Calculated properties

rhombohedral rubidium germanium iodide by r2SCAN meta-GGA -> electron effective mass 0.27 electron masses
vacancy-ordered double perovskite cesium platinum iodide, +2.4% biaxial strain in the (111) plane by DFT (PBEsol) -> electron effective mass 0.36 electron masses